First-principles data

When GaP (F-43m) is measured, the electron affinity is 4 eV (300 K). With PBE+D3(BJ), we obtain for the (11-20) surface of GaP (R-3m) (5.8 Å film) an EA of 4.76 eV.